[r2SCAN+rVV10 on r2SCAN geometries] Cu (#225), decohesion at a (111) layer of interstitial oxygen atoms, O coverage 4.52 atoms nm⁻² or 1 per 4 primitive 1×1 cells, no net cell charge, cleavage through a 2.06 Å interlayer gap (remark: not checked against measurements): change in the relaxed work of separation per O atom (its segregation energy from the crystal to the new surface, negative if it embrittles) = -1.93 eV, relative change in the relaxed work of separation (from the pure crystal's) = -37.6 %, relaxed work of separation (both faces together) = 2.32 J/m²